Compound & Symmetry & System & Functional & Remark & ΔEf [eV] \\
\hline
tetragonal CaLa₂Pd₂ & P4/mbm & V_Ca⁰ defect, relative to the pure elements, supercell of 30 atoms & PET-OMAD-S (machine-learned potential) & - & 0.72 \\
cubic Ca₂RhPd & Fm3̄m & Hᵢ⁰ defect, relative to the pure elements, supercell of 32 atoms & PBEsol & - & -0.83 \\
triclinic AgHg₂I₅ & P1 & Iᵢ⁰ defect, relative to the pure elements, supercell of 32 atoms & MS0 & doubtful: it includes the strain energy of another functional's geometry & 0.64 \\
tetragonal Ru₂RhNi₂Al₅ & P4mm & V_Ru⁰ defect (14-fold site), relative to the pure elements, supercell of 40 atoms & r2SCAN & - & 1.57 \\
monoclinic Ti₅Nb₃C₂N₆ & Pm & V_C⁰ defect (next to 4 Nb and 2 Ti), relative to the pure elements, supercell of 32 atoms & SevenNet-l3i5 (machine-learned potential) & - & 0.79 \\
tetragonal YIrPtSi₂ & P4/nmm & V_Si⁰ defect (5-fold site), relative to the pure elements, supercell of 40 atoms & PET-OMat-S (machine-learned potential) & - & 3.53 \\
triclinic Ba₂AgCu & P1̄ & Cᵢ⁰ defect, relative to the pure elements, supercell of 32 atoms & PBEsol & - & 1.72 \\
monoclinic InGa₅P₄As₂ & Pm & V_Ga⁰ defect (site 3 of 5), relative to the pure elements, supercell of 24 atoms & PBEsol & - & 2.72 \\
monoclinic In₅GaAs₅Sb & Cm & V_As⁰ defect (site 5 of 5), relative to the pure elements, supercell of 36 atoms & PET-OMAD-S+D3(BJ) (machine-learned potential) & - & 2.28 \\
rhombohedral PbBi₂SnO₆ & R3̄ & Sn_Pb⁰ defect, relative to the pure elements, supercell of 40 atoms & HSE06 & doubtful: it includes the strain energy of another functional's geometry & 0.47 \\
monoclinic CaPt₃B & Pm & B_Pt⁰ defect (12-fold site), relative to the pure elements, supercell of 30 atoms & HSE06 & doubtful: it includes the strain energy of another functional's geometry & 2.59 \\
trigonal HfZr₂S₄Se₂ & P3̄m1 & S_Se⁰ defect, relative to the pure elements, supercell of 36 atoms & HSE06+D3(BJ) & doubtful: it includes the strain energy of another functional's geometry & -0.43 \\
trigonal CdZn₅SSe₅ & P3m1 & V_Se⁰ defect (site 2 of 5), relative to the pure elements, supercell of 36 atoms & HSE06 & doubtful: it includes the strain energy of another functional's geometry & 3.83 \\
rhombohedral ordered Ta₀.₂Nb₀.₈C & R3̄m & V_C⁰ defect (site 1 of 3), relative to the pure elements, supercell of 40 atoms & PBEsol & - & 0.34 \\
monoclinic ZrTiGe₂O₈ & Cm & Ti_Ge⁰ defect (5-fold site), relative to the pure elements, supercell of 36 atoms & PBEsol & - & -4.62 \\
tetragonal TiAlN & I4̄m2 & Ti_Al⁰ defect, relative to the pure elements, supercell of 30 atoms & LDA & doubtful: it includes the strain energy of another functional's geometry & -2.06 \\
tetragonal LaPdNiSb₂ & P4/nmm & Sb_Pd⁰ defect, relative to the pure elements, supercell of 30 atoms & r²SCAN+rVV10 & - & 2.58 \\
orthorhombic Fe₄PtNi₃ & Pmma & Oᵢ⁰ defect, relative to the pure elements, supercell of 32 atoms & r2SCAN & - & 0.10 \\
Sc6NbO12 & R-3 & neutral O interstitial, 38-atom cell, from the pure elements & r2SCAN & - & 0.82 \\
monoclinic Al₈PAs₅Sb₂ & Cm & V_Sb⁰ defect (site 1 of 2), relative to the pure elements, supercell of 48 atoms & HSE06 & - & 3.03 \\
Pb3Cd2S5 & C2/m & neutral S vacancy (site 2 of 3), 30-atom cell, from the pure elements & SevenNet-0 (machine-learned potential) & - & 1.24 \\
monoclinic Al₃B₅N₅P₃ & Cm & Bᵢ⁰ defect, relative to the pure elements, supercell of 32 atoms & PET-OMat-S (machine-learned potential) & doubtful: it includes the strain energy of another functional's geometry & 1.00 \\
triclinic ordered InP₀.₅Sb₀.₅ & P1̄ & P_In⁰ defect (next to 1 P and 4 Sb), relative to the pure elements, supercell of 36 atoms & r2SCAN & - & 0.56 \\
orthorhombic mercury selenide (HgSe) & Pnma & Se_Hg⁰ defect, mercury-rich, 32 atoms/cell & r²SCAN+D3(BJ) & - & 1.53 \\
trigonal In₂Ga₄P₃Sb₃ & P3m1 & V_In⁰ defect (next to 3 P and 1 Sb), relative to the pure elements, supercell of 48 atoms & r²SCAN+rVV10 & - & 3.32 \\
hexagonal Sr₂CoCuP₂ & P6̄m2 & V_P⁰ defect (next to 3 Cu), relative to the pure elements, supercell of 24 atoms & PBEsol & - & 3.38 \\
orthorhombic Ga₂AlN₃ & C222₁ & Hᵢ⁰ defect, relative to the pure elements, supercell of 48 atoms & HSE06 & doubtful: it includes the strain energy of another functional's geometry & 3.48 \\
Cr3As & Pm-3n & neutral C interstitial, 32-atom cell, from the pure elements & HSE06 & doubtful: it includes the strain energy of another functional's geometry & 3.92 \\
orthorhombic Ga₂Al₅P₇ & Imm2 & Alᵢ⁰ defect, relative to the pure elements, supercell of 28 atoms & r2SCAN & - & 4.34 \\
monoclinic Au₈Al & C2/m & Cᵢ⁰ defect, gold-rich, 27 atoms/cell & PBEsol & - & 3.71 \\
rhombohedral Tl₃TaS₃Se & R3m & V_Tl⁰ defect, relative to the pure elements, supercell of 32 atoms & BEEF-vdW & doubtful: it includes the strain energy of another functional's geometry & 1.76 \\
triclinic ZnInGaSe₃Te & P1 & Seᵢ⁰ defect, relative to the pure elements, supercell of 35 atoms & r²SCAN+D4 & doubtful: it includes the strain energy of another functional's geometry & 1.21 \\